Simulation summary

Compound  Space group  Functional  Calculated band gap [eV]
BaPd5Sn3  Cmcm  HSE06  0.00